{"compound": "the reaction AlH3(N(CH3)3)* → AlH2(N(CH3)3)* + H* on Al-terminated γ-TiAl(110) precovered with 7.3 Br per nm²", "system": "1.37 nm² cell", "method": "rev-vdW-DF2", "remark": "this method missed its lab check on clean surfaces' barriers; the layer has a lower arrangement that the search missed; the surface itself rearranges; counts from the reactant's rearranged layer; the top may be too high, as its layer is in a higher form than the reactant's; may include a further rebuilding of the surface; any barrier to entering the layer is left out", "apparent activation energy relative to the gas-phase reactant [eV]": -1.76}
{"compound": "a-SiO2 with 4.1 surface OH sites per nm²", "system": "band of the symmetric Si-Cl stretch of Cl bonded to Si (mixed with the skeletal bend at Si bonded to two Cl, O and Si; Si-Si stretch of Si bonded to three Cl and Si; the lower in wavenumber of 2 such; one mode per cell) at the reacting site after the step O-H* + Si2Cl6 → O-Si(SiCl3)Cl2* + HCl (SiCl3 = trichlorosilyl), A_cell = 1.5 nm²", "method": "rev-vdW-DF2", "remark": "one small patch, and a learned potential made the glass; the product may have lower forms", "average interatomic distance in the bonds that stretch [angstrom]": 2.054}
{"compound": "2H-MoSe2 (P63/mmc) with Te on 2.08% of the Se sites (6.7×10²⁰ cm⁻³)", "system": "bulk layered crystal, periodic array of neutral dopants, at the undoped r2SCAN+rVV10 lattice, no spin-orbit coupling", "method": "r²SCAN on r²SCAN+rVV10 geometries", "remark": "not checked against measurements", "energy of the electron valley a fraction 0.25 from K toward H, referenced to the CBM, undoped host [eV]": 0.179, "doped-minus-undoped energy of the conduction valley at 0.25 of the way from K to H relative to the conduction band edge [eV]": 0.028, "depth of the valence valley at K below the valence band edge in the undoped host [eV]": 0.323, "change on doping in the depth of the valence valley at K below the valence band edge [eV]": -0.009}
{"compound": "cobalt interstitial in amorphous Y2Si2O7", "system": "total cell charge +1, mean over cells of the lowest-energy site", "method": "r²SCAN", "remark": "this method missed its lab check; a learned potential made the glass", "nearest-neighbor distance of Co [angstrom]": 1.97}
{"compound": "Al(CH3)3Cl* → Al(CH3)3* + Cl* step on Al-terminated D0₂₃-ZrAl3(110)", "method": "rev-vdW-DF2", "r(Al···Cl) of the scissile bond in the transition structure [angstrom]": 3.52, "ν‡ (magnitude of the imaginary frequency, fixed slab) [cm^-1]": 55, "q_Bader(ads) at the TS [e]": -0.95, "zero-point energy contribution to the forward activation barrier [eV]": -0.03}
{"compound": "Si2N2O on Si(001)", "system": "Si atom (bonded to 1 O at 1.66 Å and 3 Si at 2.41 to 2.47 Å; 1.4 Å from the defect's centre; 0.6 Å into the Si from the interface) at an O vacancy (charge 0; 0.1 Å into the Si from the interface) in a stack", "method": "HSE06 ΔSCF", "remark": "atoms' shifts narrowly missed their lab check; one small model of the interface; the frozen core made Si's shifts 12% too large in test molecules", "silicon 2p core-electron binding energy relative to its average inside the Si with the defect absent [eV]": 1.55}
{"compound": "clean (111) surface of Cu2O", "system": "N atom (in C8H21N2Si; bonded to H, C and Si, and to Cu of the surface) of reacted SiH2(NHtBu)2 (split into C8H21N2Si (on Cu and O) and OH (with O from the slab, with no bond to the surface)), adsorbate coverage of 0.81 per nm²", "method": "r²SCAN ΔSCF on r²SCAN+rVV10 geometries", "remark": "not checked against measurements; another termination may be more stable; the surface is metastable, as it has a lower form; includes a rearrangement of the slab; other products may be lower", "core-level N 1s binding-energy shift (relative to N bonded to H, C and Si in gaseous SiH2(NHtBu)2) [eV]": 0.98, "initial-state part of the N 1s shift (relative to N bonded to H, C and Si in gaseous SiH2(NHtBu)2) [eV]": 2.81, "final-state (screening) part of the N 1s shift (relative to N bonded to H, C and Si in gaseous SiH2(NHtBu)2) [eV]": -1.83}
{"compound": "fluorinated rutile SnO2(110), with 9.3 F per nm²", "system": "reaction Sn* + 4 F* + 4 CF3COOH(g) → Sn vacancy + Sn(CF3COO)4(g) + 4 HF(g) at a top Sn atom (originally bonded to 5 O and 1 F), 1.29 nm² cell", "method": "r²SCAN+rVV10", "remark": "this method missed its lab check on which materials etch; sensitive to the slab's thickness", "overall reaction energy, normalized per atom removed [eV]": 5.61}
{"compound": "Al(C2H5)3 adsorbed on the Al-terminated Al3Ta(110) surface pre-covered by 5.7 Br nm⁻²", "system": "lateral cell area: 1.4 nm²", "method": "r²SCAN+rVV10//rev-vdW-DF2", "remark": "the same calculation in rev-vdW-DF2 missed its lab check on clean surfaces; an adsorbed state may be short-lived; it may split as it lands; it binds differently on the clean surface", "shift in adsorption energy vs. the clean surface (positive if weaker) [eV]": 0.19}
{"compound": "Ge(100)-(2×1), with one F on each dimer atom", "system": "etch step (*Ge)GeF3 + H2O(g) → *GeH + GeF3(OH)(g) (H2O breaking the last Ge-Ge back bond; once the site has reacted with 2 F2), 1.28 nm² cell", "method": "rev-vdW-DF2//r²SCAN+rVV10", "remark": "not checked against measurements", "energy of adsorption before reaction (negative = favourable) [eV]": -0.88}
{"compound": "bare Si0.5Ge0.5(100), with buckled dimers (p(2×2))", "system": "C atom (in C2H5; bonded to 2 H and C, and to Si of the surface) of reacted ZnEt2 (split into C2H5Zn (on Ge) and C2H5 (on Si)), coverage 0.82 per nm²", "method": "HSE06 ΔSCF on r²SCAN+rVV10 geometries", "remark": "its lab check passed, but had no case like this; one random arrangement of the alloy; other products may be lower", "C 1s core-level binding energy (CLBE, from the surface's pre-adsorption vacuum level, aligned to one measured peak) [eV]": 288.85}
{"compound": "bare Mo(110)", "system": "band of the in-plane vibration of H bonded to three Mo (the higher in wavenumber of 2 such; one mode per cell) at the reacting site before the step NMe2* + H* → HNMe2 (earlier: HNMe2 dissociates at a bond to H), 1.1 nm² cell", "method": "r²SCAN+rVV10", "remark": "such values missed their lab check in r2SCAN+rVV10", "harmonic normal-mode frequency [cm^-1]": 821, "harmonic frequency ω of the deuterated analog (D for H) [cm^-1]": 582}
{"compound": "splitting of adsorbed SiBrI3 into adsorbed SiI3 and one bromine adatom on the silicon-terminated (10-11) plane of hexagonal MoSi2", "method": "harmonic transition-state theory on RPBE//rev-vdW-DF2", "remark": "the surface itself rearranges; an adsorbate has partly split", "log10 of the site-normalized backward rate constant in s⁻¹ at unit coverages, 300 °C": -0.8}
{"compound": "adsorbed CH2C(OH)CHCO on Rh(100)", "method": "rev-vdW-DF2", "remark": "this method missed its lab check", "adsorption energy, with more negative values meaning stronger binding [eV]": -3.48, "E_f [CH4(g)/H2O(g)/H2(g) reference] [eV]": 3.54}
{"compound": "amorphous In-Ga-Zn-O (In:Ga:Zn = 1:3:6)", "system": "H atom (neighbours Ga at 1.69 Å (which has 3 O), Zn at 1.76 Å (3 O); nearest O at 2.62 and 2.73 Å) at an O vacancy holding one H (charge 0; as H on metal; the missing O was bonded to 1 In, 1 Ga and 2 Zn; nearest metals Ga at 1.9 Å, Zn at 2.0 Å, Zn at 2.3 Å, In at 2.8 Å and Ga at 3.6 Å)", "method": "r²SCAN", "remark": "not checked against measurements; a learned potential made the glass; it may ionize in a larger cell; this form is never the stable one in HSE06", "¹H isotropic hyperfine parameter a [MHz]": 13.7, "weakest principal hyperfine coupling to the hydrogen-1 nucleus [MHz]": 11.3, "principal value of A(¹H) with the second-largest magnitude [MHz]": 11.5, "strongest principal hyperfine coupling to the hydrogen-1 nucleus [MHz]": 18.3}
{"compound": "ZrO2 (polar orthorhombic, No. 29) doped with Mg and Nb on 6.25% and 12.5% of the cation sites respectively", "system": "stress-free, one Zr26Nb4Mg2O64 SQS, homogeneous ferroelectric reversal, oxygen shifting across the cation planes via the Pbcm phase", "method": "r²SCAN+rVV10", "remark": "this method missed its lab check; real films switch at far lower fields", "forward intrinsic coercive field (maximum-slope estimate from the switching path) [MV/cm]": 13.5, "intrinsic E_c from the steepest slope of the path (backward) [MV/cm]": 15.1}
{"compound": "NH4⁺-assisted Ge–Si cleavage by aqueous HF2⁻ in the GeH3-SiH3 model of SiGe", "system": "reactants plus 3 explicit H2O, preformed etchant complex conc. 1 M, direct non-adduct route", "method": "LC-ωPBE-D3(BJ)/SMD//B3LYP-D4", "remark": "this method missed its lab check", "ΔG(separated reactants → reactant complex) at 25 °C [kJ/mol]": 30.6, "ΔG_TS vs. isolated reactants (Ge–F formation + Ge–Si scission + H transfer, T = 25 °C) [kJ/mol]": 172.0, "G_rel of the product complex (25 °C, reference: infinitely separated reactants) [kJ/mol]": 21.2}
{"compound": "bare monoclinic HfO2(001)", "system": "C atom (bonded to 3 H and C; 2.1 Å above the adsorbate-free surface's top heavy atom; one of 2 alike) of intact adsorbed AlEt3, coverage 0.95 per nm²", "method": "HSE06 ΔSCF on r²SCAN+rVV10 geometries", "remark": "not checked against measurements; the surface is metastable, as it has a lower form; at best metastable, as a reacted form is lower", "C 1s CLS (zero at C attached to 3 H and C in gas-phase AlEt3) [eV]": -0.58}
{"compound": "H_fcc/Ru(0001) at θ_H = 1", "system": "C atom (in C12H33HfN4, which has no bond to the surface; bonded to 2 H, N and C; C-N 1.46 Å, C-C 1.51 Å) of reacted Hf(NEtMe)4 (turned into C12H33HfN4 (with H from the slab, with no bond to the surface)), adsorbate coverage of 0.63 per nm²", "method": "r²SCAN ΔSCF on r²SCAN+rVV10 geometries", "remark": "not checked against measurements; other products may be lower", "initial-state part of the C 1s shift (relative to C bonded to 2 H, N and C in gaseous Hf(NEtMe)4, after adding the adsorbate-free surface's work function) [eV]": 1.62}
{"compound": "O_i point defect near the interface of a-HfO2 on a-InGaZn4O7", "system": "z = 0.1 Å into a-HfO2 (z = 0 at interface 2), nearest bonded atoms 1 O at q = +2, 2 Hf and 1 In at q = -2", "method": "r²SCAN", "remark": "one site in one model; the glass itself may hold the carrier; the same calculation in HSE06 missed its lab check", "Fermi level above the amorphous InGaZn4O7 VBM at which charge states +1 and 0 have equal formation energy [eV]": 0.86}
{"compound": "cubic diamond (carbon)", "system": "sodium at a substitutional site, charge 0, spin 3/2, about Td symmetry, nucleus: Na with 12 C at 1.90 to 2.57 Å, part of the defect, 1.9 Å from the atom with the most spin", "method": "HSE06", "remark": "the isotropic part lacks core polarization", "²³Na HFC principal value A_i (smallest in magnitude) [MHz]": -40.6, "intermediate-magnitude principal value of the ²³Na hyperfine tensor [MHz]": -40.6, "principal ²³Na hyperfine coupling constant (largest in magnitude) [MHz]": -40.6}
{"compound": "monoclinic zirconium(IV) oxide", "system": "interstitial hydrogen atom complexed with niobium substituting for zirconium, charge +1, spin 1/2, about C1 symmetry, nucleus: Zr with 7 O at 2.05 to 2.28 Å, 3.43 Å from the atom with the most spin", "method": "DD-PBE0 on HSE06 geometries", "remark": "hardly checked against measurements for such a metal; the isotropic part is numerically unsure by about 3 MHz; the isotropic part lacks core polarization", "isotropic ⁹¹Zr HFCC [MHz]": -5.00}
{"compound": "reactant complex for gas-phase oxidative addition of SiHCl3 to RhCl3 to give RhH(SiCl3)Cl3", "system": "spin singlet", "method": "ωB97X-D3(BJ)", "scissile Si–H bond distance [angstrom]": 1.46, "Si–H Mayer BO (bond cleaved in the reaction)": 0.95, "r_Rh–Si (bond formed during the reaction) [angstrom]": 3.08, "Mayer bond index of the Rh-Si bond that the reaction creates": 0.05, "r_Rh–H (bond formed during the reaction) [angstrom]": 3.75, "Mayer bond index of the Rh-H bond that the reaction creates": 0.00}
{"compound": "cadmium(II) telluride (CdTe)", "system": "indium substituting for cadmium complexed with silver substituting for cadmium, charge 0, atom: Te with 1 In at 2.80 Å, 1 Ag at 2.82 Å and 2 Cd at 2.85 to 2.86 Å, 2.8 Å from the defect", "method": "PBEsol ΔSCF on r²SCAN geometries", "remark": "such values missed their lab check, which had only other elements", "ΔBE(Te 3d) vs. defect-free bulk [eV]": 0.11}
{"compound": "clean Cu(111)", "system": "O atom (bonded to C and Ge) of intact adsorbed Ge(OMe)4, adsorbate coverage of 1.14 per nm²", "method": "RPBE ΔSCF on r²SCAN+rVV10 geometries", "remark": "not checked against measurements; at best metastable, as a reacted form is lower; the hole is probably overscreened in this small cell", "core-level O 1s binding-energy shift (relative to O bonded to C and Ge in gaseous Ge(OMe)4, after adding the adsorbate-free surface's work function) [eV]": -2.04}
{"compound": "amorphous La2Hf2O7", "system": "reaction Hf-O + NH3 → Hf-NH2 + H-O of one molecule with one Hf-O bond, at one 1.99 Å bond picked for a low product, with the attacked Hf bonded to 5 O, and the leaving O to 2 Hf and 2 La at angles of 95°, 124° and 127° to the bond", "method": "r²SCAN+rVV10", "remark": "this method missed its lab check on reaction energies; a learned potential made the glass; other bonds change too; the search is unsure in glasses with a metal; the attacked bond doesn't fully break", "ΔE_rxn (vs. free molecule + empty glass, negative = favourable) [eV]": -0.03}
{"compound": "an adlayer of HCOO on Ir(100)", "system": "1.19 nm² cell", "method": "RPBE//rev-vdW-DF2", "remark": "at best metastable in rev-vdW-DF2; a forced packing, past saturation", "adlayer energy of formation normalized per adsorbate, 11.8 adsorbates per nm², reference gases H2O, CH4 and H2 [eV]": 3.56}
{"compound": "amorphous In-Ga-Zn-O (In:Ga:Zn = 1:2:1)", "system": "O atom (neighbours Zn at 1.91 Å (which has 4 O), Ga at 1.97 Å (4 O), Zn at 2.11 Å (5 O), In at 2.15 Å (6 O); 3.38 Å from the defect) at an O vacancy holding one H (charge 0; as H on metal; the missing O was bonded to 1 In, 1 Ga and 1 Zn; nearest metals Zn at 1.7 Å, Ga at 2.0 Å, In at 2.6 Å, Ga at 3.1 Å and Ga at 3.3 Å)", "method": "HSE06 on r²SCAN geometries", "remark": "not checked against measurements; a learned potential made the glass; it may ionize in a larger cell; this form is never the stable one in HSE06", "¹⁷O a_iso [MHz]": -46.6, "principal ¹⁷O hyperfine coupling constant of smallest magnitude [MHz]": -38.8, "¹⁷O hyperfine principal value (intermediate in magnitude) [MHz]": -39.0, "¹⁷O HFC tensor principal value of greatest magnitude [MHz]": -62.1}
{"compound": "gallium monoarsenide (GaAs)", "system": "arsenic-site vacancy complexed with antisite gallium on the arsenic sublattice, charge +1, atom: Ga with 3 As at 2.40 to 2.41 Å, 3.6 Å from the defect", "method": "r²SCAN ΔSCF", "remark": "such values missed their lab check, which had only other elements; one k-point can split like atoms by about 0.3 eV", "ΔBE(Ga 2p) vs. defect-free bulk [eV]": 0.53, "initial-state contribution to the Ga 2p core-level shift relative to the perfect crystal [eV]": 0.70, "final-state contribution to the Ga 2p core-level shift relative to the perfect crystal [eV]": -0.17}
{"compound": "elemental silicon (Si)", "system": "tellurium at a substitutional site complexed with germanium at a substitutional site, charge +1, spin 1/2, about C3v symmetry, nucleus: Si with 4 Si at 2.35 to 2.36 Å, 3.61 Å from the atom with the most spin, mean of 3 alike", "method": "HSE06", "remark": "probably depends on the cell's size; sensitive to the k-mesh; the isotropic part lacks core polarization", "weakest principal silicon-29 hyperfine coupling [MHz]": -4.94, "²⁹Si principal hyperfine coupling constant (intermediate in magnitude) [MHz]": -5.51, "silicon-29 hyperfine interaction along the principal axis of strongest coupling [MHz]": -6.01}
{"compound": "Si–Si bond scission by HF2⁻ in water for the silicon model cluster SiH2(OH)–SiH(SiH3)2", "system": "3 added explicit waters, c(etchant) = 1 mol/L, along the associative path", "method": "ωB97M-V/SMD//B3LYP-D4", "remark": "this method missed its lab check", "ΔG(IM2) relative to isolated reactants (bond cleaved, new group on central atom, T = 25 °C) [kJ/mol]": 28.0}
{"compound": "structurally amorphous Ni45Al30O25", "system": "melt-quench structure, spins initialised parallel, frozen ions", "method": "PBEsol + Kubo-Greenwood", "remark": "this method missed its lab check on glasses; its elements have begun to separate, so it may depend on the cell's size; a learned potential made the glass", "residual resistivity of the spin channel parallel to the starting moments [μΩ·cm]": 430, "residual resistivity of the spin channel antiparallel to the starting moments [μΩ·cm]": 480}